Crystal & Space group & System & Theory & Remark & Magnetic moment per atom [μ_B/atom] \\
\hline
ErIrSi$_3$ & I4mm & - & BEEF-vdW & - & 0.49 \\
HfFeAg$_4$ & F$\bar{4}$3m & - & AM05 & - & 0.35 \\
MoWFe2Pt4 & P4/mmm & 2 + 2 superlattice & HISS & - & 0.87 \\
MoCo$_4$Pt & F$\bar{4}$3m & - & MVS & doubtful & 1.04 \\
Sc$_2$MnFeCoAl & P2$_1$/m & superlattice, 1/1 stacking & PBEsol & - & 0.43 \\
Sc$_6$Ru$_4$FeCo & Pmma & superlattice, 2/2 stacking & HSE06 & - & 0.23 \\
Co$_2$Pt & Pnma & - & PBEsol & - & 1.27 \\
CeAuGe & P63mc & - & HSE06 & - & 0.34 \\